First-principles data

Task: estimate the HSE06@PBE result for WMo2S6 (Cm).
Answer: calculated smallest valence-to-conduction band gap at the same k-point 1.965 eV